First-principles data

compound, symmetry, system, method, remark, result
CoGe, "Pnma, No. 62", biaxially strained by -3% in the (010) plane, PET-OMAD-S (machine-learned potential), without LO-TO splitting, highest phonon wavenumber at q = 0 (without LO–TO splitting) 309 cm^-1
Ba₂Sr₂P₂O, "I4/mmm, No. 139", -, MACE-MPA-0 (machine-learned potential), -, Hill-averaged shear modulus G_H 29.52 GPa; VRH Young's modulus 73.62 GPa; C11 108.3 GPa; C12 28.17 GPa; C13 23.47 GPa; C33 76.63 GPa
wurtzite InBi, -, -, DFT-r2SCAN, -, formation energy per atom -0.07 eV/atom
MgZnS₂, "R3m, No. 160", -, MACE-MPA-0 (machine-learned potential), -, atomic volume 21.7 Å3/atom
PbHg₂ZnTe₄, "R3m, No. 160", -, vdW-DF3-opt1, doubtful: it includes the strain energy of another functional's geometry, formation energy per atom -0.12 eV/atom
MgHfIrIn, "F4̄3m, No. 216", -, DFT-HSE06, -, incompressibility 135 GPa
Ga4Al2N4SbP, Cm, +1.5% biaxial strain in the (100) plane, DFT-r2SCAN, -, longest N–neighbour distance in the first coordination sphere 2.083 Å; strain along the (100) plane normal -0.707 %
Mg₂AuAg, "Fm3̄m, No. 225", initial space group I4/mmm, WC, -, DOS within ~0.2 eV of E_F 0.277 states/eV per atom; average Fermi velocity 12.45 10⁵ m/s
In₂Ga₃AsP₄, "R3m, No. 160", -, PET-OMat-S+D3(BJ) (machine-learned potential), -, lowest zone-centre optic mode frequency (negative when imaginary) 35.61 cm^-1; directionally averaged lattice thermal conductivity κ_L at 300 K 13.48 W m⁻¹ K⁻¹; κ_L perpendicular to c at 300 K 15.88 W m⁻¹ K⁻¹; direction-averaged lattice contribution to the thermal conductivity at 300 K with every element isotopically pure 13.73 W m⁻¹ K⁻¹
TiPt₅P, "P4/mmm, No. 123", [110]–[001] shear strain: +0.75%, DFT-PBEsol, -, DOS within ~0.2 eV of E_F 0.609 states/eV per atom; strain-induced change in total energy 0.171 meV per atom; τ 0.488 GPa
Li₂HfIn₃, "P4/mmm, No. 123", -, r2SCAN+SOC, -, DOS within ~0.4 eV of E_F 0.365 states/eV per atom
In₂AlGaTe₄, "C2, No. 5", -, DFT-r2SCAN, -, lowest zone-centre optic mode frequency (negative when imaginary) 27.57 cm^-1